Hf2Zr2Se4Te3S, 2D sheet by GGA-PBEsol (remark: doubtful) → electron work function 5.0 eV
TaWS4, 2D sheet, +1.5% uniaxial strain along a shortest lattice vector by GGA-PBE → electron work function 5.8 eV
ReMoSe4, 2D sheet by LDA+SOC → electron work function 4.5 eV
TiPtSe2Te2, sheet, +4% uniaxial strain along a shortest lattice vector by GGA-PBEsol (remark: doubtful) → electron work function 4.4 eV
AgGaSeTe, 2D sheet by rSCAN (remark: doubtful) → electron work function 4.9 eV
Ge, sheet by optB86b-vdW → electron work function 4.8 eV
ordered TiSe0.25S1.75, 2D sheet by LDA → electron work function 5.8 eV
HfMoTe4, 2D sheet, +0.8% biaxial strain in its plane by r²SCAN (remark: doubtful: the cells may differ in a second way, such as a distortion that only some of them made, so their differences needn't come from the stated change) → electron work function 5.4 eV
C, sheet by GGA-PBE (remark: doubtful) → electron work function 4.2 eV
CoO2, 2D sheet, +3.2% uniaxial strain in its plane, at right angles to a shortest lattice vector, other dimensions held by GGA-PBEsol → electron work function 7.6 eV
TaS2, 2D sheet by LDA → electron work function 6.2 eV
VCrCl6, 2D sheet, +3% biaxial strain in its plane by GGA-PBE → electron work function 5.9 eV